Relaxed structures from a DFT study of In on Hf's site next to La on Hf's site in HfO2 (P21/c)

They can include metastable forms, forms that only their symmetry keeps from distorting, and reference structures, such as a clean host or a free molecule. Many lattices were held, and may come from another functional. Learned potentials proposed many of the starting structures, and made any amorphous part.

A supercell with the defect (46 Hf, 1 In, 1 La and 96 O atoms, charge -1, net moment 1 μB), relaxed in HSE06:
144
Lattice="-4.2489 10.3633 -5.2169 4.2489 10.3633 5.2169 11.0918 -5.1816 -5.2374" pbc="T T T"
In 7.721 5.194 -8.802
O 6.12 6.516 -7.917
O 6.585 3.76 -7.696
O 6.663 9.038 -7.739
O 8.461 0.874 -7.038
O 3.341 6.023 -7.015
O 8.595 6.135 -7.028
O 8.427 11.267 -6.986
Hf 5.07 4.976 -6.754
Hf 5.081 10.145 -6.756
Hf 7.289 2.355 -6.298
Hf 7.317 7.545 -6.331
Hf 2.196 7.559 -6.305
O 3.926 3.433 -6.05
O 9.001 -1.687 -6.028
O 9.001 3.467 -6.05
O -1.189 8.629 -6.031
O 3.925 8.626 -6.04
O 9.03 8.652 -6.045
O 10.711 -3.783 -5.52
O 10.828 1.311 -5.365
O 0.727 11.489 -5.371
O 5.735 1.245 -5.337
O 0.638 6.42 -5.341
O 5.743 6.431 -5.333
O 10.857 6.453 -5.299
O 5.724 11.614 -5.337
O 10.844 11.64 -5.343
O 6.22 3.929 -5.116
O 1.135 9.046 -5.101
O 6.226 9.106 -5.127
O 8.039 1.725 -4.415
O 2.945 6.915 -4.422
O 8.037 6.912 -4.425
O 2.94 12.092 -4.41
O 8.016 12.106 -4.404
Hf 9.754 2.821 -4.162
Hf 4.679 7.972 -4.15
Hf 9.735 13.16 -4.155
Hf 9.806 -2.361 -4.137
Hf 4.658 2.807 -4.148
Hf -0.436 7.978 -4.132
Hf 9.766 7.989 -4.147
La -0.646 13.012 -4.064
Hf 4.648 13.168 -4.141
Hf 6.874 0.209 -3.695
Hf 11.951 0.267 -3.706
Hf 1.774 5.407 -3.718
Hf 6.87 5.393 -3.705
Hf 11.976 5.412 -3.699
Hf 1.817 10.537 -3.682
Hf 6.873 10.57 -3.706
Hf 11.97 10.583 -3.712
Hf 6.88 15.77 -3.707
O 3.506 4.348 -3.474
O 8.6 -0.867 -3.425
O 8.594 4.328 -3.433
O -1.469 9.544 -3.422
O 3.529 9.486 -3.426
O 8.596 9.502 -3.431
O 3.473 14.677 -3.426
O 8.588 14.689 -3.435
O 5.306 1.331 -2.741
O 10.382 1.361 -2.732
O 0.189 6.503 -2.732
O 5.308 6.508 -2.723
O 10.417 6.521 -2.719
O 5.329 11.697 -2.74
O 10.395 11.669 -2.74
O 5.305 16.881 -2.734
O 0.629 3.879 -2.571
O 0.345 11.559 -2.567
O 5.791 -1.344 -2.509
O 5.79 3.832 -2.529
O 10.894 3.861 -2.515
O 0.743 8.981 -2.484
O 5.817 9.009 -2.513
O 10.895 9.024 -2.499
O 5.785 14.208 -2.517
O 0.702 14.259 -2.404
O 2.5 0.856 -1.808
O 7.613 0.853 -1.813
O 7.609 6.036 -1.812
O 2.503 6.051 -1.822
O 12.735 6.062 -1.824
O 7.605 11.205 -1.799
O 2.612 11.265 -1.807
O 2.51 16.425 -1.808
Hf 4.225 15.339 -1.55
Hf 4.232 -0.243 -1.545
Hf 4.223 4.941 -1.539
Hf -0.912 4.994 -1.53
Hf 9.329 4.97 -1.536
Hf -0.841 10.139 -1.493
Hf 4.257 10.144 -1.53
Hf 9.328 10.136 -1.537
Hf -0.918 15.369 -1.51
Hf 1.275 2.409 -1.263
Hf 6.436 2.372 -1.082
Hf 11.513 2.39 -1.091
Hf 1.348 7.549 -1.089
Hf 6.436 7.536 -1.085
Hf 11.564 7.57 -1.081
Hf 1.35 12.733 -1.069
Hf 6.449 12.741 -1.103
Hf 1.336 17.927 -1.085
O 2.967 3.458 -0.98
O 8.18 3.438 -0.828
O 13.235 3.466 -0.823
O 3.069 8.643 -0.81
O 8.162 8.611 -0.825
O 3.06 13.835 -0.811
O 4.846 6.441 -0.111
O 9.991 6.438 -0.12
O 4.902 11.616 -0.135
O 5.393 3.954 0.039
O 10.459 3.939 0.104
O 0.214 4.011 0.069
O 0.24 9.127 0.12
O 5.374 9.101 0.104
O 10.458 9.103 0.106
O 0.23 14.296 0.147
O 5.373 14.288 0.083
O 0.18 19.479 0.065
O 1.482 1.746 0.678
O 7.169 6.884 0.797
O 12.302 6.92 0.804
O 2.04 6.96 0.816
O 2.085 12.079 0.801
O 7.181 12.1 0.806
O 2.05 17.296 0.817
Hf 3.782 13.192 1.044
Hf 3.793 7.982 1.071
Hf 8.891 7.969 1.063
Hf 5.974 5.362 1.523
Hf 6.025 10.572 1.498
O 2.575 4.512 1.841
O 2.607 9.492 1.804
O 7.738 9.49 1.775
O 2.586 14.675 1.798
O 4.45 11.696 2.421
O 4.443 6.539 2.506
O 4.928 9.033 2.7
Hf 3.336 10.103 3.66
